{"compound": "initially clean Al(110) with 8.9 Cl atoms added per nm²", "system": "recoil ejection of AlCl2 from the surface, E_recoil = 3.123 eV applied to AlCl2 as a whole along the outward surface normal, 2 Al-Cl surface bonds, Al 1.66 Å below the topmost atom, 0.90 nm² cell, 0 K, single trajectory, desorbing fragment = kicked atoms and any ligands dragged along, minus those lost", "method": "r2SCAN molecular dynamics", "remark": "may be off, as the trajectory didn't conserve energy well", "departing fragment's kinetic energy normal to the surface at 251.86 fs [eV]": 0.56, "departing fragment's kinetic energy normal to the surface at 318.06 fs [eV]": 0.09, "departing fragment's kinetic energy normal to the surface at 582.97 fs [eV]": 0.02}
{"compound": "hydroxylated anatase TiO2(001), with 4.7 terminal OH per nm²", "system": "recoil ejection of Ti(OH) from the surface, kick along the outward normal to the group Ti(OH) as a whole, which has 4 Ti-O bonds to the surface and whose Ti lies 2.25 Å below the highest atom, 1.28 nm² cell at 0 K, one trajectory after a recoil of 16.73 eV, the departing fragment being the kicked atoms with any ligands that hung on them, less any that have broken away", "method": "r2SCAN molecular dynamics", "departing fragment's kinetic energy normal to the surface at 89.22 fs [eV]": 2.22, "departing fragment's kinetic energy normal to the surface at 107.56 fs [eV]": 2.75, "departing fragment's kinetic energy normal to the surface at 124.94 fs [eV]": 2.11}
{"compound": "initially bare amorphous HfO2 surface modified by 0.8 added HF per nm²", "system": "recoil ejection of HfF from the surface, E_recoil = 27.29 eV applied to HfF as a whole along the outward surface normal, 5 Hf-O surface bonds, Hf 2.00 Å below the topmost atom, 1.19 nm² cell, 0 K, single trajectory, desorbing fragment = kicked atoms and any ligands dragged along, minus those lost", "method": "r2SCAN molecular dynamics", "remark": "a learned potential made the glass", "departing fragment's kinetic energy normal to the surface at 91.3 fs [eV]": 7.13, "departing fragment's kinetic energy normal to the surface at 110.8 fs [eV]": 7.85, "departing fragment's kinetic energy normal to the surface at 128.8 fs [eV]": 6.36, "departing fragment's kinetic energy normal to the surface at 149.8 fs [eV]": 5.83, "departing fragment's kinetic energy normal to the surface at 170.8 fs [eV]": 4.94, "departing fragment's kinetic energy normal to the surface at 194.8 fs [eV]": 3.81}
{"compound": "initially clean Mo(110) with 1.2 N atoms added per nm²", "system": "recoil ejection of MoN from the surface, MoN with its shared ligands kicked outward normal to the surface, its Mo bonded to 10 surface Mo atoms and its N atoms making 3 bonds to surface Mo, Mo 1.10 Å under the uppermost atom, 0.84 nm², 0 K, one run at 9.319 eV recoil, fragment being the kicked atoms carrying any ligands that held on, minus any that split away", "method": "r2SCAN molecular dynamics", "departing fragment's kinetic energy normal to the surface at 147.86 fs [eV]": 0.98, "departing fragment's kinetic energy normal to the surface at 201.01 fs [eV]": 0.44, "departing fragment's kinetic energy normal to the surface at 228.41 fs [eV]": 0.31}
{"compound": "Cl-passivated 2×1 Si(100) surface with each dimer atom capped by a single Cl", "system": "recoil ejection of SiCl from the surface, kick 50° from the outward normal at a random open azimuth to the group SiCl as a whole, which has 3 Si-Si bonds to the surface and whose Si lies 1.94 Å below the highest atom, 1.18 nm² cell at 0 K, one trajectory after a recoil of 8.587 eV, the departing fragment being the kicked atoms with any ligands that hung on them, less any that have broken away", "method": "r2SCAN molecular dynamics", "remark": "may be off, as the trajectory didn't conserve energy well", "departing fragment's kinetic energy normal to the surface at 17.38 fs [eV]": 2.55, "departing fragment's kinetic energy normal to the surface at 38.41 fs [eV]": 0.98, "departing fragment's kinetic energy normal to the surface at 80.35 fs [eV]": 0.27, "departing fragment's kinetic energy normal to the surface at 148.12 fs [eV]": 0.07, "departing fragment's kinetic energy normal to the surface at 271.34 fs [eV]": 0.23, "departing fragment's kinetic energy normal to the surface at 501.87 fs [eV]": 0.10}
{"compound": "initially bare W(110), then modified (added H: 7.1 per nm²)", "system": "recoil ejection of WH from the surface, kick along the outward normal to the group WH as a whole with ligands that it shared with its neighbours, which has 10 W-W, 2 W-H and 2 H-W bonds to the surface and whose W lies 1.07 Å below the highest atom, 0.85 nm² cell at 0 K, one trajectory after a recoil of 11.43 eV, the departing fragment being the kicked atoms with any ligands that hung on them, less any that have broken away", "method": "r2SCAN molecular dynamics", "departing fragment's kinetic energy normal to the surface at 16.19 fs [eV]": 9.94, "departing fragment's kinetic energy normal to the surface at 31.59 fs [eV]": 8.19, "departing fragment's kinetic energy normal to the surface at 50.23 fs [eV]": 6.45, "departing fragment's kinetic energy normal to the surface at 71.83 fs [eV]": 4.42, "departing fragment's kinetic energy normal to the surface at 95.65 fs [eV]": 3.01, "departing fragment's kinetic energy normal to the surface at 127.57 fs [eV]": 1.88}
{"compound": "amorphous SiO2 with 1.4 free OH per nm²", "system": "recoil ejection of Si(OH) from the surface, kick along the outward normal to the group Si(OH) as a whole, which has 3 Si-O bonds to the surface and whose Si lies 1.05 Å below the highest atom, 1.45 nm² cell at 0 K, one trajectory after a recoil of 20.29 eV, the departing fragment being the kicked atoms with any ligands that hung on them, less any that have broken away", "method": "r2SCAN molecular dynamics", "remark": "a learned potential made the glass", "departing fragment's kinetic energy normal to the surface at 5.77 fs [eV]": 18.07, "departing fragment's kinetic energy normal to the surface at 11.57 fs [eV]": 14.50, "departing fragment's kinetic energy normal to the surface at 18.46 fs [eV]": 10.20, "departing fragment's kinetic energy normal to the surface at 27.92 fs [eV]": 5.50, "departing fragment's kinetic energy normal to the surface at 39.55 fs [eV]": 2.64, "departing fragment's kinetic energy normal to the surface at 57.46 fs [eV]": 0.79}
{"compound": "H-passivated Si0.5Ge0.5(100)-2×1 (one H on every dimer atom) after an uptake of 2.4 HF/nm²", "system": "recoil ejection of F from the surface, kick along the outward normal to the F atom, which has 1 F-Si bond to the surface and is outermost, 1.22 nm² cell at 0 K, one trajectory after a recoil of 5.374 eV, the departing fragment being the kicked atoms with any ligands that hung on them, less any that have broken away", "method": "r2SCAN molecular dynamics", "remark": "may be off, as the trajectory didn't conserve energy well", "departing fragment's kinetic energy normal to the surface at 7.6 fs [eV]": 4.06, "departing fragment's kinetic energy normal to the surface at 16.44 fs [eV]": 2.10, "departing fragment's kinetic energy normal to the surface at 32.94 fs [eV]": 0.13, "departing fragment's kinetic energy normal to the surface at 112.44 fs [eV]": 0.24}
{"compound": "monolayer of MoS2 with S replaced by Cl at 2.9 per nm²", "system": "recoil ejection of MoCl from the surface, collective outward surface-normal recoil of 14.76 eV on MoCl with its co-shared ligands, 4 Mo-S, 1 Mo-Cl and 2 Cl-Mo substrate bonds, Mo 1.90 Å below the highest atom, 1.40 nm² cell, 0 K, one trajectory, ejecta = kicked atoms and ligands that came along, less those that separated", "method": "r2SCAN molecular dynamics", "departing fragment's kinetic energy normal to the surface at 12.87 fs [eV]": 11.80, "departing fragment's kinetic energy normal to the surface at 25.24 fs [eV]": 7.77, "departing fragment's kinetic energy normal to the surface at 40.58 fs [eV]": 5.53, "departing fragment's kinetic energy normal to the surface at 60.83 fs [eV]": 4.70, "departing fragment's kinetic energy normal to the surface at 78.66 fs [eV]": 4.25, "departing fragment's kinetic energy normal to the surface at 100.09 fs [eV]": 3.41}